Cd2Hg2Mg3ZnSe8 (Cm); DFT (r2SCAN) (remark: doubtful: it includes the strain energy of another functional's geometry); enthalpy of mixing ΔH_mix from the Pmm2 end members CdHgZn2Se4 and CdHgMg2Se4: 1.568 meV per atom